Calculated properties

HSE06+D3(BJ) run on C10H8N2S (P-1), 3 GPa finished: calculated minimum vertical band gap = 4.047 eV, reciprocal of the direction-averaged inverse hole effective mass = 2.442 m_e
HSE06+D3(BJ) run on SiF4 (Fdd2) finished: calculated minimum vertical band gap = 10.12 eV